First-principles data

| Compound | Symmetry | System | Method | Result |
|---|---|---|---|---|
| La2MgO2Se2 | P-4m2 | for T = 600 K | DFT-r2SCAN | median group speed of heat-carrying modes in the direction of poorest heat conduction 1.9 km/s; median τph (heat carriers, lowest-κ direction) 19 ps |
| CdCl2-type Cl2Co | R-3m | for T = 600 K | r2SCAN+U+rVV10 | median heat-carrier speed in the most thermally conductive direction 2.4 km/s; median τ of heat-carrying phonons along the κ_max direction 2.3 ps |
| 2H-Br2La | P63/mmc | for T = 600 K | r2SCAN+rVV10 | median group speed of heat-carrying modes in the direction of poorest heat conduction 0.92 km/s; median τph (heat carriers, lowest-κ direction) 14 ps |
| CrGeSe3 | R-3 | for T = 300 K | r2SCAN+rVV10 | median heat-carrier speed in the most thermally conductive direction 2.3 km/s; median τ of heat-carrying phonons along the κ_max direction 38 ps |